Calculated properties

* the reaction Pt(MeCp)* → Pt(cyclo[C(CH2)CHCHCHCH])* + H* on Pt(111): rev-vdW-DF2 (remark: this method puts whole depositions too far uphill; an adsorbate's ring lies on the surface, and has nearly left its metal) reaction energy (each species adsorbed separately) -0.06 eV
* gas-phase reaction Ir(iPr-amd)(CO)2 + NH3 → Ir(NH2)(CO)2 + HiPr-amd, iPr-amd: N,N'-diisopropylacetamidinato: transition-state theory on PBE0-D3(BJ) (remark: not checked against measurements; the saddle lies below the separated products; the barrier from the reactants' complex may be much higher) log10 of the rate per molecule in s⁻¹ under 100 Pa of the co-reactant (300 °C) -2.6, log10 of the rate per molecule in s⁻¹ under 100 Pa of the co-reactant (400 °C) -0.8
* Co on Si's site near the interface of pseudomorphic Si0.75Ge0.25 on Si(001), distance from interface 1 into Si0.75Ge0.25 = 2.1 Å, 4 bonds to Si: TASK (remark: one site in one model; not converged with the cell's size) effective correlation energy U (charge 0) 0.26 eV
* amorphous In-Zn oxide (In:Zn = 1:2), Zn atom (bonded to 4 O; 3.55 Å from the defect) at an O vacancy holding one H (charge -1; as H on metal; the missing O was bonded to 2 In and 2 Zn; nearest metals In at 1.9 Å, Zn at 2.1 Å, Zn at 2.1 Å, In at 2.2 Å and Zn at 3.5 Å): DFT (r2SCAN) (remark: such values missed their lab check; a learned potential made the glass; it may ionize in a larger cell; metals trap two of the electrons, and in HSE06 such forms are almost never as stable as charge +1) quadrupole coupling C_Q of ⁶⁷Zn 21.0 MHz, field-gradient asymmetry η 0.53
* the gas-phase ligand exchange InF3 + SiH(CH3)3 → InHF2 + SiF(CH3)3: transition-state theory with Eckart tunneling on PBE0-D3(BJ)//ωB97X-D3(BJ) (remark: not checked against measurements; overstated, as the saddle lies below the reactants) log10 of the rate constant in cm³ molecule⁻¹ s⁻¹ (100 °C, high-pressure limit) -10.7, log10 of the rate constant in cm³ molecule⁻¹ s⁻¹ (200 °C, high-pressure limit) -11.5, log10 of the rate constant in cm³ molecule⁻¹ s⁻¹ (300 °C, high-pressure limit) -12.0, log10 of the rate constant in cm³ molecule⁻¹ s⁻¹ (400 °C, high-pressure limit) -12.3
* gaseous TiF2Cl2, name: dichlorodifluorotitanium: G0W0@ωB97X-D3(BJ)//ωB97X-D3(BJ) (remark: not checked against measurements) binding energy of occupied level 1 (counted from the highest, with levels of like energy grouped) 12.4 eV, binding energy of occupied level 2 (counted from the highest, with levels of like energy grouped) 12.7 eV, binding energy of occupied level 3 (counted from the highest, with levels of like energy grouped) 12.9 eV, binding energy of occupied level 4 (counted from the highest, with levels of like energy grouped) 13.3 eV, binding energy of occupied level 5 (counted from the highest, with levels of like energy grouped) 13.8 eV, binding energy of occupied level 6 (counted from the highest, with levels of like energy grouped) 14.1 eV
* Fe adatom on Cu(100): transition-state theory on RPBE with r²SCAN+rVV10's prefactor (remark: the same calculation in r2SCAN+rVV10 missed its lab check on barriers) rate per path of hopping in the easiest direction (25 °C) 6400 s⁻¹, rate per path of hopping in the easiest direction (100 °C) 380000 s⁻¹, rate per path of hopping in the easiest direction (250 °C) 4e+07 s⁻¹, rate per path of hopping in the easiest direction (400 °C) 5.4e+08 s⁻¹
* β-Si3N4(0001) with 6.0 OH and 6.0 NH per nm², band of the bend of NH bonded to two Si (mixed with the torsion of OH bonded to Si; the lower in wavenumber of 2 such; one mode per cell) at the reacting site before the step O-H* + Hf(NMe2)4 → O-Hf(NMe2)3* + HNMe2, 1.5 nm² cell: r²SCAN+rVV10 share of the named motion in the band 73 %
* ferroelectric t-PbTiO3(001) (P4mm) between (001)-oriented copper plates with no voltage across them, 17 cation planes, TiO2 termination, copper (fcc) strained to fit the film, abrupt single-domain model, counting from the interface P is directed away from: r²SCAN+rVV10 (remark: not checked against measurements; the electrode is strained by up to 8.7%) density of states at the Fermi level in cation plane 7 0.00033 per eV per cation, density of states at the Fermi level in cation plane 8 0.00024 per eV per cation, density of states at the Fermi level in cation plane 9 0.017 per eV per cation, density of states at the Fermi level in cation plane 10 0.0015 per eV per cation, density of states at the Fermi level in cation plane 11 0.18 per eV per cation, density of states at the Fermi level in cation plane 12 0.0040 per eV per cation
* reaction Hf(N(CH3)2)3(NH2)* → Hf(HN(CH3)2)(N(CH3)2)2(NH)* on Hf/N-terminated HfN(100): harmonic transition-state theory on r²SCAN+rVV10//rev-vdW-DF2 (remark: the same calculation in rev-vdW-DF2 missed its lab check on barriers) log10 of the forward rate constant in s⁻¹ (200 °C) -2.1, log10 of the forward rate constant in s⁻¹ (300 °C) 0.6, log10 of the forward rate constant in s⁻¹ (400 °C) 2.5, log10 of the backward rate constant in s⁻¹ (300 °C) 4.9
* Zn2SnO4 (P4122) with Mo on 6.25% of the Zn sites (1.5×10²¹ cm⁻³), periodic array of neutral dopants, site beside 6 O, at the undoped r2SCAN lattice, no spin-orbit coupling: TASK on r²SCAN geometries (remark: not checked against measurements; one dopant per cell can't show mixed charge states) number of free electrons per dopant 1
* reaction Ni(CH2CHCH2)2(g) + 2 SiH2I2(g) → NiSi(s) + SiI4(g) + 2 C2H4(g) + C2H2(g) + 2 H2(g): ωB97M(2) with measured sublimation enthalpies and rev-vdW-DF2's formation energy of the solid (remark: the same calculation in ωB97M-V missed its lab check) reaction enthalpy at 298 K 1.50 eV